## GaAl4PAs4 (100) surface in Imm2, no. 44, 6.0 Å thick film
PET-MAD-S 1.6 (machine-learned potential) results
surface energy: 0.89 J/m²